low-density amorphous InGaZnO4 (4.75 g/cm³), O atom (bonded to 2 In and 1 Ga; 2.94 Å from the defect) at an O vacancy (charge 0; the missing O was bonded to 2 Ga and 1 Zn; nearest metals Zn at 1.3 Å, Ga at 1.6 Å, Ga at 1.7 Å, Ga at 3.5 Å and In at 3.8 Å) by r²SCAN (remark: such values missed their lab check; a learned potential made the glass) => quadrupole coupling C_Q of ¹⁷O 4.79 MHz, field-gradient asymmetry η 0.77